Calculated properties

In5PAs4 (I-4m2) / revTPSS (remark: doubtful: it includes the strain energy of another functional's geometry) / formation enthalpy: -0.2 eV atom⁻¹
CoMn3DyC (P6/mmm) / PBE / a-axis lattice constant: 5.108 Å / cell parameter along the c axis: 6.844 Å